According to r²SCAN+rVV10, γ-InSe (R3m) with N on 3.12% of the Se sites (5.3×10²⁰ cm⁻³) (bulk layered crystal, periodic array of neutral dopants, site beside 3 In (in its layer's upper half, along z), at the undoped r2SCAN+rVV10 lattice, site symmetry 3m) (remark: not checked against measurements; another form is close in energy, and other methods may prefer it) has an average first-shell distance around nitrogen of 2.139 Å, a N displacement from the substitutional site of 0.68 Å, a total magnetic moment per dopant of 0.95 Bohr magnetons, a ⟨dNN⟩ of the replaced atom in the pure host of 2.645 Å, a direction-averaged linear strain of the lattice at zero stress of -0.375 % and a c-axis lattice strain upon cell relaxation of -0.420 %.